{"formula": "CeNiAs", "sg": "P63/mmc", "case": "(11-20) surface, 8.1 Å film", "xc": "DFT (PBEsol)", "specific surface energy [J m-2]": 1.57}
{"formula": "NbSb2", "sg": "C2/m", "case": "(010) surface, 3.6 Å film", "xc": "DFT (PBEsol)", "E_vac − E_F [eV]": 4.61}
{"formula": "LaRu3Si2", "sg": "P6/mmm", "xc": "revTPSS", "DOS near E_F (about ±0.4 eV) [states/eV per atom]": 0.820}
{"formula": "NaPSn(11-20) surface", "sg": "P63mc", "case": "film 3.8 angstroms in thickness", "xc": "DFT-LDA", "ionization potential (IP) [eV]": 4.00}
{"formula": "ScAuGa", "sg": "P63mc", "xc": "PET-OMat-S (machine-learned potential)", "cell volume per atom [Å3/atom]": 18.7}
{"formula": "HgO6Sb2", "sg": "P-31m", "xc": "SevenNet-l3i5+D3(BJ) (machine-learned potential)", "ΔH_f [eV per atom]": -1.23}
{"formula": "Al2Bi3Ga(0 1 0) surface", "sg": "Imm2", "case": "film 20.2 angstroms in thickness", "xc": "rev-vdW-DF2", "EA [eV]": 4.37}
{"formula": "chalcopyrite silver gallium sulfide(1 1 0) surface", "sg": "I-42d", "case": "film 6.0 angstroms in thickness", "xc": "PBE+D3(BJ)", "ionization potential (IP) [eV]": 5.83}
{"formula": "Fe2MoNi2", "sg": "C2/m", "xc": "DFT (PBE)", "theoretical band-gap energy [eV]": 0.00}
{"formula": "GeN8Si3Sn2", "sg": "C2", "xc": "DFT (PBE)", "theoretical maximum gap around the Fermi energy [eV]": 1.688, "theoretical HOMO-LUMO gap [eV]": 1.688}
{"formula": "ZrSe2 (zirconium diselenide)", "sg": "P21/c", "case": "Nb_Zr, dopant: Nb, 6.25%", "xc": "r2SCAN meta-GGA", "total spin magnetic moment of the cell [μ_B]": 1, "maximum local spin moment [μ_B]": 0.650}
{"formula": "WMo", "sg": "Cmmm", "case": "(010) surface, 9.0 Å film", "xc": "PW91", "E_vac − E_F [eV]": 4.74}
{"formula": "Al6Te2SSe3", "case": "As substituting for Se (site 2 of 2) in a sheet, 1 in 9", "xc": "HSEsol", "theoretical maximum gap around the Fermi energy [eV]": 1.355, "theoretical HOMO-LUMO gap [eV]": 0.976, "total spin magnetic moment of the cell [μ_B]": 1, "maximum local spin moment [μ_B]": 0.283}
{"formula": "Ba2O6PbZr", "sg": "I4/m", "xc": "DFT (PBEsol)", "ΔH_f [eV per atom]": -2.63}
{"formula": "MoTe4W", "sg": "Pm", "case": "W_Te^{×} (site 6 of 8), simulation box of 24 atoms", "xc": "rVV10", "average outward breathing displacement of the defect's nearest neighbours [Å]": -0.156, "maximum atomic displacement in the host lattice [Å]": 0.253}
{"formula": "KO3RbSn2", "sg": "R-3m", "xc": "r2SCAN meta-GGA", "remark": "doubtful: the cell and its end members may not have kept one structure", "enthalpy of mixing ΔH_mix from the R-3m end members Rb2Sn2O3 and K2Sn2O3 [meV atom⁻¹]": 1.666}